Calculated properties

According to SG4, the (112̄0) surface of As₂TiZr in P3̄m1 (3.7 Å film) (remark: doubtful: it includes the strain energy of another functional's geometry) has a specific surface energy of 1.3 J/m². At the r²SCAN+rVV10 level, the (100) surface of CuTa2O6 in P-1 (14.6 Å film) (remark: not the ground state) shows an ionisation energy of 6.3 eV. According to r²SCAN, Mg-site Ag (Ag_Mg) in GeMgP₂ in I4̄2d (10% Ag) has a unit-cell parameter a of 5.777 Å, a unit-cell edge length c of 10.52 Å, a ⟨d⟩ from the doped site to its 4 NNs of 2.495 Å and a relative change in volume per atom of -0.464 %. At the GGA-PBEsol level, Hf₅Zn in Cmmm shows a DOS near EF (about ±0.2 eV) of 0.943 states/eV per atom, an arithmetic mean of the Voigt and Reuss shear moduli of 44.68 GPa, a Young's modulus E in the Hill approximation of 117.9 GPa, a νH of 0.320, a speed of sound (longitudinal, polycrystalline) of 3.574 km/s and a polycrystalline transverse sound velocity of 1.840 km/s. According to HSE06, the (100) surface of Co₇IrNi₂ in C2/m (18.7 Å film) has a theoretical Eg of 0.0 eV. At the r²SCAN level, the (110) surface of FeGaSc₄ in C2/c (12.5 Å film) shows an average nearest-neighbor distance of 2.610 Å, a z_max − z_min of the slab's atomic positions of 10.58 Å and a shortest interatomic distance of 2.455 Å. According to GGA-PBEsol, a neutral Cr-on-Ti antisite defect (Cr_Ti) in Cr₂Hf₂N₅Ti in R3̄m (40-atom cell) has a DOS near EF (about ±0.4 eV) of 0.412 states/eV per atom, a spin polarization P close to the Fermi level of 9.18 % and a largest single-site spin moment (m_max) of 2.166 μ_B. At the r²SCAN level, Si-site Mg (Mg_Si) in pyrite-type N₂Si (1 in 16) shows a ΔE_sub of 4.6 eV. At the HSE06 level, Y2SiGeO7 in P43 shows a volumetric mass density of 4.680 g cm⁻³, an average nearest-neighbor distance of 1.778 Å, a unit-cell parameter a of 6.725 Å, a unit-cell edge length c of 12.26 Å, a mean interatomic distance between germanium and its 4 nearest neighbouring atoms of 1.752 Å and a mean interatomic distance between silicon and its 4 nearest neighbouring atoms of 1.638 Å. According to LDA, the (100) surface of Cu₂HfSi₂ in I4/mmm (3.7 Å film) has a work function φ of 4.4 eV. According to PET-OMat-S (machine-learned potential), Co substituting for Ni in Ni2Cu4Al9 in P-3m1 (1 in 6) has a ΔE_sub of 0.1 eV. At the WC level, CsI₆NbRb in F4̄3m (remark: doubtful: the cell and its end members may not have kept one structure) shows an energy relative to the composition-weighted average of Cs₂NbI₆ and Rb₂NbI₆ in their Fm3̄m forms of 0.253 meV atom⁻¹.